Calculated properties

Crystal  Space group  Functional  Remark  Result
cubic perovskite HfPbO3  -  hybrid DFT (HSE06)  -  formation enthalpy -2.52 eV/atom
triclinic BeVO6As  P1, No. 1  DFT (r2SCAN)  -  formation enthalpy -2.07 eV/atom
AgPO3  P4122  DFT-PBE  -  magnetic moment per atom 0.00 μB per atom
rhombohedral ErLiTe2  R-3m, No. 166  r²SCAN+rVV10  4f moments left out  magnetic moment per atom 0.00 μB per atom